r²SCAN+U run on LuNi₇O₈ (space group I4/mmm) finished: G = 92 GPa, elastic modulus = 239 GPa
r²SCAN+rVV10 run on Ba₃Mn₂As₂Te₂ (space group Pnma) finished: G = 21 GPa, elastic modulus = 53 GPa
r²SCAN run on Th₅FePd₁₄ (space group C2/m) finished: G = 47 GPa, elastic modulus = 128 GPa
r²SCAN run on VNiSb (space group Pnma) finished: G = 48 GPa, elastic modulus = 126 GPa
GGA-PBEsol run on ZrTaCo₂ (space group Cmcm) finished: G = 46 GPa, elastic modulus = 128 GPa
r²SCAN run on vanadium(IV) oxide(M1) (space group P2₁/c), nonmagnetic calculation finished: G = 96.8 GPa, elastic modulus = 252 GPa
r²SCAN run on manganese mononitride (MnN) (space group F-43m) finished: G = 38 GPa, elastic modulus = 107 GPa
r²SCAN run on Mg₂V₂Rh₅Al (space group R-3m) finished: G = 65 GPa, elastic modulus = 174 GPa
r²SCAN run on dicalcium cuprate (Ca₂CuO₃) (space group Immm) finished: G = 71 GPa, elastic modulus = 179 GPa
r²SCAN run on SrCeEuYBi2Au2O12 (space group P1) finished: G = 37 GPa, elastic modulus = 98 GPa
r²SCAN run on Ba₃Ti₂VN₆ (space group P4/nmm) finished: G = 45 GPa, elastic modulus = 119 GPa
r²SCAN run on Fe₆H (space group P4/nmm) finished: G = 60 GPa, elastic modulus = 162 GPa
r²SCAN run on NaSc₃Ti₅V₆N₁₅ (space group C2) finished: G = 174 GPa, elastic modulus = 420 GPa
r²SCAN+rVV10 run on Mn₂HfTe₄ (space group P2/m) finished: G = 29 GPa, elastic modulus = 72 GPa
r²SCAN+D4 run on FeV₃S₄Cl₄ (space group Cc) finished: G = 16 GPa, elastic modulus = 42 GPa
r²SCAN run on Be₃SiB₂ (space group P4₂/nmc) finished: G = 193 GPa, elastic modulus = 415 GPa
r²SCAN run on ScZnPS (space group P3m1) finished: G = 46 GPa, elastic modulus = 117 GPa
r²SCAN+U run on FeF3 (space group P6322) finished: G = 44 GPa, elastic modulus = 107 GPa
r²SCAN run on Nb4Fe4BeAl15 (space group P-4m2) finished: G = 101 GPa, elastic modulus = 243 GPa
r²SCAN+U run on HfW₄O₁₂ (space group P-1) finished: G = 67 GPa, elastic modulus = 174 GPa
GGA-PBEsol run on Tl4Ag2Hg5Te8 (space group P-1) finished: G = 10 GPa, elastic modulus = 26 GPa
r²SCAN run on Dy₂MgS₄ (space group C2/m) finished: G = 33 GPa, elastic modulus = 86 GPa
r²SCAN+U run on Zn₂Fe₃In₆VO₁₈ (space group P-62m) finished: G = 71 GPa, elastic modulus = 188 GPa
r²SCAN+U run on Li2Mn(CO3)2(O2) (space group P-1) finished: G = 35 GPa, elastic modulus = 87 GPa
r²SCAN run on YSc₂O₄ (space group Pm) finished: G = 95 GPa, elastic modulus = 240 GPa
r²SCAN run on MoMnP (space group Pnma) finished: G = 107 GPa, elastic modulus = 273 GPa
r²SCAN run on Hf₂Ti₃Co₂Pd₁₃ (space group P4/mmm) finished: G = 95 GPa, elastic modulus = 245 GPa
r²SCAN+U run on Mn₃WO₆ (space group Ia-3) finished: G = 60 GPa, elastic modulus = 158 GPa
r²SCAN run on Nb₄Mn₂Be₅Si (space group Amm2) finished: G = 104 GPa, elastic modulus = 255 GPa
r²SCAN+rVV10 run on RbBC8 (space group Pm) finished: G = 66 GPa, elastic modulus = 162 GPa
r²SCAN+U+rVV10 run on Zn2FeTa2O8 (space group C2/c) finished: G = 52 GPa, elastic modulus = 139 GPa
r²SCAN run on Fe7CuAl14 (space group P4/mmm) finished: G = 112 GPa, elastic modulus = 260 GPa